Computed values

* amorphous Al2O3 with 7.2 F per nm², surface F atom (bonded to Al, and to Zr of the adsorbate; 0.3 Å above the adsorbate-free surface's top heavy atom) beside intact adsorbed ZrCl4, coverage 0.90 per nm²: r²SCAN on r²SCAN+rVV10 geometries (remark: one small patch, and a learned potential made the glass; the surface is metastable, as it has a lower form; a bond of the surface opens) ground-state Bader charge of F -0.81 e, QTAIM charge of F in the presence of the core hole, including the hole's charge -0.04 e
* OH-terminated amorphous SiO₂ (4.1 OH nm⁻²), F atom (bonded to Ti; accepting an H bond from O; one of 4 alike) of intact adsorbed TiF4, coverage 0.69 per nm²: r²SCAN on r²SCAN+rVV10 geometries (remark: one small patch, and a learned potential made the glass; the surface is metastable, as it has a lower form) ground-state Bader charge of F -0.72 e, QTAIM charge of F in the presence of the core hole, including the hole's charge 0.01 e, extra electrons in the adsorbate's Bader volumes with the core hole relative to the ground state (overestimate of charge transfer) 0.12, peak-to-peak variation of the initial-state fluorine 1s shift among like atoms 0.39 eV